DFT results

Compound & Symmetry & System & Method & Remark & Result \\
\hline
zircon-type ZrSiO$_{4}$ & - & H$_\text{i}$-H$_\text{i}$, charge 0, atom: O with 1 Si at 1.62 Å and 2 Zr at 2.23 to 2.29 Å, 1.9 Å from the defect & PBEsol ΔSCF on r2SCAN geometries & such values missed their lab check & ΔBE(O 1s) vs. defect-free bulk -0.35 eV \\
dissociation of adsorbed cyclo[CH$_{2}$CHCHCHCHCH] into adsorbed C$_{6}$H$_{6}$ and H on the W(110) surface & - & - & optB88-vdW//rev-vdW-DF2 & not checked against measurements & reaction energy with each species adsorbed separately -0.87 eV \\
Al$_{3}$Sc (scandium trialuminide) & Pm$\bar{3}$m, #221 & freestanding 0.8-nm-diameter nanowire oriented along the [100] direction, 12 atoms per repeat, as Al9Sc3, 300 K, current along the wire & PBEsol on rescaled r2SCAN geometries & not checked against measurements & G$_{ball}$ 5.00 G₀; ballistic conductance per unit cross-sectional area 0.779 ×10¹⁵ S/m²; ballistic conductance per area normalized to the bulk value 1.33; relative conductivity σ/σ$_{bulk}$ (constant-τ approximation, same τ for both) 0.452 \\
4H-SiC & P63mc & Co on Si's site, on the hexagonal site of Si, net spin 0 μB at charge +1 and 1 μB at charge 0 & DD-r2SCAN & a lower electronic state was found; such barriers missed their lab check, and real ones can be far lower & classical barrier to hole trapping by the defect in charge state 0, from configuration-coordinate curves 0.14 eV; Marcus barrier for valence-band hole capture by the 0 charge state 0.15 eV \\
Mo (molybdenum) & Im$\bar{3}$m, #229 & N–vacancy complex & RPBE on rescaled r2SCAN geometries & not checked against measurements & log₁₀ c$_{v}$ for 50% N trapping at 100 °C (c$_{v}$ in vacancies per host atom) -25.1; log₁₀ c$_{v}$ for 50% N trapping at 400 °C (c$_{v}$ in vacancies per host atom) -14.0; log₁₀ c$_{v}$ for 50% N trapping at 800 °C (c$_{v}$ in vacancies per host atom) -8.9 \\
beta-silicon nitride & P6$_{3}$/m, #176 & Hg$_\text{Si}$ defect, net spin 1 μB at charge -1 and 0 μB at charge -2 & HISS & from an extrapolated curve; such barriers missed their lab check, and real ones can be far lower & classical barrier to hole trapping by the defect in charge state -2, from configuration-coordinate curves 0.92 eV \\
gas-phase reaction SiMe3(nPr) → SiHMe3 + propene & - & - & ωB97M-V//PBE0-D3(BJ) & not checked against measurements & reaction enthalpy at 298 K 118.4 kJ mol⁻¹; ΔG$_{r}$ at 298 K and 1 bar 70 kJ mol⁻¹; ΔG$_{r}$ at 500 K and 1 bar 35 kJ mol⁻¹; ΔG$_{r}$ at 700 K and 1 bar 0.0 kJ mol⁻¹ \\
free-standing (101) slab of polar orthorhombic (Pca21) ZrO$_{2}$ with 6 cation layers & - & polar axis c, bare & r2SCAN+rVV10 & not checked against measurements; it may have no barrier to the lower form; only metastable; the k-mesh can miss a band edge & ionization energy I at the face with positive polarization charge 5.00 eV; IP (P⁻ surface) 6.48 eV; P+ surface electron affinity 1.96 eV; E$_{vac}$ − E$_{CBM}$ at the negative polar face 3.44 eV; calculated E$_{g}$ (counting any surface states) 3.04 eV \\
gas-phase ion-pair formation e⁻ + SbCl2(NMe2) → SbCl(NMe2)⁺ + Cl⁻ + e⁻ & - & - & PBE0-D3(BJ)//ωB97X-D3(BJ) & not checked against measurements & thermodynamic energy threshold E$_{thr}$ at 0 K 6.78 eV \\
cleavage of adsorbed N$_2$H$_4$ into 2 surface-bound NH$_2$ fragments on the (0001) surface of ruthenium already carrying 1.9 acetylacetonate groups per square nanometer & - & 1.59 nm² cell, acac: acetylacetonate & harmonic transition-state theory on rev-vdW-DF2 & this method missed its lab check on clean surfaces' barriers & log10(k$_{f}$/s⁻¹) at 200 °C 7.6; log10(k$_{f}$/s⁻¹) at 300 °C 8.6; log10(k$_{f}$/s⁻¹) at 400 °C 9.4; log10 of the reverse rate coefficient in s⁻¹ per surface site at 300 °C, for unit coverages of the reacting species -2.0 \\
a shorted capacitor of polar (Pca21) Hf0.5Zr0.5O2 (001) between Mo(110) electrodes & - & 8 cation planes thick, ordered alloy, bcc Mo strained to fit the film, abrupt single-domain model, polarization counted from cubic fluorite, with 1/2 O added and 1/2 H added for each outermost cation at its top interface, polarized away from the top interface, planes counted from the interface that the polarization points away from & r2SCAN+rVV10 & not checked against measurements & average Bader charge of the cations in cation plane 1 2.63 e; average Bader charge of the cations in cation plane 2 2.67 e; average Bader charge of the cations in cation plane 3 2.67 e; average Bader charge of the cations in cation plane 4 2.67 e; average Bader charge of the cations in cation plane 5 2.67 e; average Bader charge of the cations in cation plane 6 2.67 e \\
otherwise Cl-terminated Si(001)-(2×1) & - & reaction Al(CH3)3(g) → Al(CH3)2* + CH3* (dissociative adsorption) at the two atoms of one dimer (bare Si and bare Si), 2.36 nm² cell & rev-vdW-DF2//r2SCAN+rVV10 & not checked against measurements & reaction energy relative to the separated reactants -2.75 eV \\